Calculated properties

## gaseous FeOF2, name: difluorooxoiron
ωB97M-V without VV10//ωB97X-D3(BJ) results
remark: not checked against measurements
mean electronic polarisability at zero frequency: 4.80 Å³

## gaseous WOCl4(OH2), name: aquatetrachlorooxotungsten
ωB97M-V without VV10//ωB97X-D3(BJ) results
remark: not checked against measurements
mean electronic polarisability at zero frequency: 17.0 Å³

## gaseous Hf(MeCp)(NMe2), name: (dimethylamido)(methylcyclopentadienyl)hafnium
ωB97M-V without VV10//ωB97X-D3(BJ) results
remark: not checked against measurements; a ground state's spin is unsure; spin-contaminated
mean electronic polarisability at zero frequency: 24.0 Å³

## gaseous TaCl4(NEt2), name: tetrachloro(diethylamido)tantalum
ωB97M-V without VV10//ωB97X-D3(BJ) results
remark: not checked against measurements
mean electronic polarisability at zero frequency: 23.7 Å³

## gaseous Cu(acac)(PF3), name: (acetylacetonato)(trifluorophosphine)copper
ωB97M-V without VV10//ωB97X-D3(BJ) results
remark: not checked against measurements
mean electronic polarisability at zero frequency: 17.8 Å³

## gaseous SnMe3(CH2SiMe3), name: trimethyl(trimethylsilylmethyl)tin
ωB97M-V without VV10//ωB97X-D3(BJ) results
remark: not checked against measurements
mean electronic polarisability at zero frequency: 22.8 Å³

## gaseous MoMe3, name: trimethylmolybdenum
ωB97M-V without VV10//ωB97X-D3(BJ) results
remark: not checked against measurements
mean electronic polarisability at zero frequency: 13.6 Å³

## gaseous La(OH), name: hydroxolanthanum
ωB97M-V without VV10//ωB97X-D3(BJ) results
remark: not checked against measurements
mean electronic polarisability at zero frequency: 27.6 Å³